First-principles data

r2SCAN run on KNaSmNbO5 (space group P4/nmm) finished: average vibrational frequency of the potassium atoms = 107 cm^-1, average vibrational frequency of the sodium atoms = 239 cm^-1, average vibrational frequency of the samarium atoms = 128 cm^-1, average vibrational frequency of the niobium atoms = 278 cm^-1, average vibrational frequency of the oxygen atoms = 410 cm^-1
r2SCAN run on ScPdGa (space group Pnma) finished: average vibrational frequency of the scandium atoms = 179 cm^-1, average vibrational frequency of the palladium atoms = 120 cm^-1, average vibrational frequency of the gallium atoms = 157 cm^-1
r2SCAN+rVV10 run on SnBr2 (tin(II) bromide) (space group Pnma) finished: average vibrational frequency of the tin atoms = 79 cm^-1, average vibrational frequency of the bromine atoms = 93 cm^-1
r2SCAN run on shandite-type Co3Sn2S2 finished: ⟨ω_ph⟩ = 212 cm^-1, Debye temperature from the mean phonon frequency = 407 K, width of the largest phonon bandgap = 45 cm^-1, zero-point energy correction = 39.4 meV atom⁻¹, specific heat c_v at 298 K = 0.329 J g⁻¹ K⁻¹
r2SCAN+U run on MgCr2O4 (magnesium chromite) (space group Cmcm) finished: average vibrational frequency of the magnesium atoms = 279 cm^-1, average vibrational frequency of the chromium atoms = 322 cm^-1, average vibrational frequency of the oxygen atoms = 479 cm^-1
r2SCAN+rVV10 run on Au2SbF8 (space group C2/m) finished: ⟨ω_ph⟩ = 268 cm^-1, Debye temperature from the mean phonon frequency = 514 K, width of the largest phonon bandgap = 246 cm^-1, zero-point energy correction = 49.9 meV atom⁻¹, specific heat c_v at 298 K = 0.343 J g⁻¹ K⁻¹
r2SCAN+rVV10 run on Ge3TeSe2 (space group P3m1) finished: average vibrational frequency of the germanium atoms = 115 cm^-1, average vibrational frequency of the tellurium atoms = 104 cm^-1, average vibrational frequency of the selenium atoms = 115 cm^-1
r2SCAN+rVV10 run on As2Se3 (arsenic triselenide) (space group C2/m) finished: average vibrational frequency of the arsenic atoms = 139 cm^-1, average vibrational frequency of the selenium atoms = 130 cm^-1
r2SCAN run on SiP2O7 (silicon pyrophosphate) (space group P21/c) finished: average vibrational frequency of the silicon atoms = 487 cm^-1, average vibrational frequency of the phosphorus atoms = 668 cm^-1, average vibrational frequency of the oxygen atoms = 579 cm^-1
r2SCAN+rVV10 run on PdSeO3 (space group C2/m) finished: average vibrational frequency of the palladium atoms = 189 cm^-1, average vibrational frequency of the selenium atoms = 255 cm^-1, average vibrational frequency of the oxygen atoms = 454 cm^-1
r2SCAN run on Ca4RhO6 (space group R-3c) finished: ⟨ω_ph⟩ = 311 cm^-1, Debye temperature from the mean phonon frequency = 596 K, width of the largest phonon bandgap = 16 cm^-1, zero-point energy correction = 57.8 meV atom⁻¹, specific heat c_v at 298 K = 0.623 J g⁻¹ K⁻¹
r2SCAN run on Cs2PaF7 (space group C2/c) finished: average vibrational frequency of the cesium atoms = 64 cm^-1, average vibrational frequency of the protactinium atoms = 142 cm^-1, average vibrational frequency of the fluorine atoms = 257 cm^-1
r2SCAN run on InGa3N4 (space group Cm) finished: average vibrational frequency of the indium atoms = 176 cm^-1, average vibrational frequency of the gallium atoms = 231 cm^-1, average vibrational frequency of the nitrogen atoms = 570 cm^-1
r2SCAN+U+rVV10 run on CsMnI3 (cesium manganese iodide) (space group P63/mmc) finished: average vibrational frequency of the cesium atoms = 40 cm^-1, average vibrational frequency of the manganese atoms = 125 cm^-1, average vibrational frequency of the iodine atoms = 70 cm^-1
r2SCAN run on SrMoO4 (strontium molybdate) (space group Cmcm) finished: average vibrational frequency of the strontium atoms = 131 cm^-1, average vibrational frequency of the molybdenum atoms = 294 cm^-1, average vibrational frequency of the oxygen atoms = 422 cm^-1
r2SCAN run on Ni3In (space group P63/mmc) finished: average vibrational frequency of the nickel atoms = 182 cm^-1, average vibrational frequency of the indium atoms = 147 cm^-1
r2SCAN+rVV10 run on BaCd2P2 (space group P-3m1) finished: average vibrational frequency of the barium atoms = 91 cm^-1, average vibrational frequency of the cadmium atoms = 95 cm^-1, average vibrational frequency of the phosphorus atoms = 238 cm^-1
r2SCAN+rVV10 run on GeAsP (space group P21) finished: average vibrational frequency of the germanium atoms = 191 cm^-1, average vibrational frequency of the arsenic atoms = 168 cm^-1, average vibrational frequency of the phosphorus atoms = 285 cm^-1
r2SCAN run on Sr6TiRu2O12 (space group C2/m) finished: average vibrational frequency of the strontium atoms = 136 cm^-1, average vibrational frequency of the titanium atoms = 306 cm^-1, average vibrational frequency of the ruthenium atoms = 267 cm^-1, average vibrational frequency of the oxygen atoms = 379 cm^-1
r2SCAN run on RbAgO (space group I4/mmm) finished: average vibrational frequency of the rubidium atoms = 84 cm^-1, average vibrational frequency of the silver atoms = 115 cm^-1, average vibrational frequency of the oxygen atoms = 363 cm^-1
r2SCAN+rVV10 run on CuGa3As2Te2 (space group P-4m2) finished: average vibrational frequency of the copper atoms = 140 cm^-1, average vibrational frequency of the gallium atoms = 169 cm^-1, average vibrational frequency of the arsenic atoms = 181 cm^-1, average vibrational frequency of the tellurium atoms = 126 cm^-1
r2SCAN run on KLaP4O12 (potassium lanthanum tetraphosphate) (space group P21) finished: average vibrational frequency of the potassium atoms = 113 cm^-1, average vibrational frequency of the lanthanum atoms = 137 cm^-1, average vibrational frequency of the phosphorus atoms = 640 cm^-1, average vibrational frequency of the oxygen atoms = 517 cm^-1
r2SCAN run on Ba2CuO2Se (space group P4/mmm) finished: ⟨ω_ph⟩ = 188 cm^-1, Debye temperature from the mean phonon frequency = 361 K, width of the largest phonon bandgap = 0 cm^-1, zero-point energy correction = 35.0 meV atom⁻¹, specific heat c_v at 298 K = 0.306 J g⁻¹ K⁻¹
r2SCAN+U run on MnHfO4 (space group P2/c) finished: average vibrational frequency of the manganese atoms = 349 cm^-1, average vibrational frequency of the hafnium atoms = 147 cm^-1, average vibrational frequency of the oxygen atoms = 476 cm^-1